First-principles data

* tetragonal platinous sulfide, +2.25% shear, axes [110] and [001]: BEEF-vdW strain energy per atom 0.817 meV/atom, shear stress component 0.594 GPa
* LuScAs2O8 [I-4m2]: M06-SX calculated band gap E_g 6.63 eV
* BaLaKF6 [P3]: RS-DDH calculated smallest direct gap 11.53 eV
* ZnCs2Cl5 [P4/mmm]: SevenNet-l3i5 (machine-learned potential) elastic stiffness constant C44 5.29 GPa, highest phonon frequency at q = 0 for the cell used in the calculation 188.0 cm-1, Poisson's ratio (Voigt–Reuss–Hill average) 0.319, isotropic aggregate V_P 2.228 km/s, shear sound speed (polycrystalline) 1.148 km/s, Debye temperature from elastic constants 116.6 K
* CuAg2SiTe4 [I-42m], +1% axial strain in the [001] direction: r2SCAN-L D(E) averaged from about 0.2 eV below to about 0.2 eV above E_F 0.519 states/eV per atom
* Au2MgCa [P4/mmm]: vdW-DF lowest q = 0 optical phonon frequency ν_opt (minus sign if imaginary) 57.17 cm-1
* barium aluminum niobate (Ba2AlNbO6) [Fm-3m], +1.2% axial strain in the [111] direction: PBEsol cell volume per atom 12.6 Å³/atom
* BiTaK2O6 [Fm-3m]: DSH calculated band gap E_g 2.81 eV
* ordered Mg0.25Cd0.75S0.5Te0.5 [Fmm2]: PBEsol harmonic average of the effective mass of holes over crystal directions 0.254 m₀, Voigt–Reuss–Hill shear modulus 14.80 GPa, E_Hill 40.26 GPa, highest phonon frequency at q = 0 for the cell used in the calculation 317.4 cm-1, Poisson's ratio (Voigt–Reuss–Hill average) 0.360, isotropic aggregate V_P 3.708 km/s
* ZnCo2V [P4/mmm], +4.5% shear, axes [110] and [001]: r2SCAN mean nearest-neighbor separation 2.383 angstrom, shortest Zn nearest-neighbour distance 2.467 angstrom, longest center-to-vertex distance in the Zn coordination polyhedron 2.888 angstrom
* MoTe3S8 [R-3m]: rVV10 E_form -0.17 eV/atom
* AlGaTe3 [Cmc21]: DD-r2SCANH calculated band gap E_g 1.56 eV